| compound | space group | case | functional | result |
|---|---|---|---|---|
| GaB2As3 | Cmc21 | - | PBEsol | lattice constant a 10.71 Å; lattice constant b 6.190 Å; lattice constant c 5.869 Å; density 5.395 g/cm³; mean distance to the nearest neighbour 2.139 Å; shortest distance between two atoms 2.083 Å |
| ordered Si0.5Ge0.5 | P-3m1 | Sb_Si center (next to 4 Si), 1 out of 16 | r2SCAN | lattice constant a 3.942 Å; lattice constant c 12.94 Å; mean distance from the doped site to its 4 nearest neighbours 2.592 Å; change in volume per atom 1.980 % |
| ordered InP0.5As0.5 | P3m1 | - | PBEsol | lattice constant a 4.221 Å; lattice constant c 6.938 Å |
| NiSiAs | F-43m | - | LDA | lattice constant a 5.580 Å; density 6.181 g/cm³; mean distance to the nearest neighbour 2.416 Å; shortest distance between two atoms 2.416 Å |